Simulation summary

Q: What does r²SCAN+rVV10 give for C$_{11}$H$_9$N$_5$OS (P$\bar{1}$, #2)?
A: The mean atomic volume is 10.2 Å3/atom.

Q: What does r2SCAN give for Au$_6$MnZn$_2$ (C2/m, #12)?
A: The density of electronic states at ε$_F$ is 0.26 per eV per atom.

Task: estimate the r²SCAN+rVV10 result for Na2AgMgBr5 (Cmc21).
Answer: effective hole mass along the crystallographic c axis 1.9 m₀, a-axis hole effective mass 3.7 m₀ and hole eff. mass (b direction) 8.8 m₀

Task: estimate the r²SCAN+rVV10 result for AgBaCrTe$_3$ (P2$_1$/m, #11).
Answer: mean atomic volume 28.8 Å3/atom

Task: estimate the r2SCAN result for Pd$_3$Zr$_2$ (I4/mmm, #139).
Answer: real part of the dielectric constant at a wavelength of 633 nm 2.6 and dielectric loss factor ε″ at 633 nm wavelength 9.6

Q: What does r2SCAN give for YAu2Si (Cmcm)?
A: The Y 4d electron count per atom (filled states) is 2.2, the mean energy of the filled yttrium 4d states measured from the Fermi level is -2.99 eV, the Au 5d electron count per atom (filled states) is 9.6, the mean energy of the filled gold 5d states measured from the Fermi level is -5.26 eV, the Si 3p electron count per atom (filled states) is 3.3 and the mean energy of the filled silicon 3p states measured from the Fermi level is -3.68 eV.

Q: What does HSE06 give for C$_8$H$_{12}$N$_2$S$_2$Zn$_2$ (Cmc2$_1$, #36)?
A: The calculated E$_g$^dir is 4.35 eV and the calculated band gap with SOC is 4.28 eV.

Q: What does r2SCAN give for Al$_{16}$La$_2$Ni$_9$ (Immm, #71)?
A: The real part of the dielectric constant at a wavelength of 633 nm is 1.3 and the dielectric loss factor ε″ at 633 nm wavelength is 19.

Q: What does r2SCAN give for Mg2CrTi3S8 (R-3m)?
A: The elastic stiffness constant C$_{11}$ is 125 GPa, the elastic stiffness constant C$_{12}$ is 59.9 GPa, the elastic stiffness constant C$_{13}$ is 56.4 GPa, the elastic stiffness constant C$_{33}$ is 145 GPa, the elastic stiffness constant C$_{44}$ is 18.0 GPa and the elastic stiffness constant C$_{14}$ is 7.4 GPa.

Q: What does r2SCAN give for BaBe2(BO3)2 (Fddd)?
A: The density of states effective mass for electrons is 0.53 m₀, the effective density of states for electrons at T = 300 K is 9.8e+18 cm⁻³, the energy distance from the lowest conduction band to the next is 0.02 eV, the hole effective mass m$_p$* is 2.4 m₀, the hole density-of-states effective mass is 3.7 m₀ and the effective DOS N$_v$ (T = 300 K) is 1.8e+20 cm⁻³.

Q: What does r2SCAN give for Au$_5$GeSb$_4$ (I4/mmm, #139)?
A: The Au 5d projected DOS at the Fermi level (states/eV per Au atom) is 0.12, the Ge 4s projected DOS at the Fermi level (states/eV per Ge atom) is 0.042, the Ge 4p projected DOS at the Fermi level (states/eV per Ge atom) is 0.65, the Sb 5s projected DOS at the Fermi level (states/eV per Sb atom) is 0.039 and the Sb 5p projected DOS at the Fermi level (states/eV per Sb atom) is 0.64.

Q: What does r2SCAN give for Ru5AlGe4 (P4/mmm)?
A: The CIE L* is 72, the a* (CIELAB colour) is 0.00, the CIELAB b* is -6 and the C* (CIELAB color) is 6.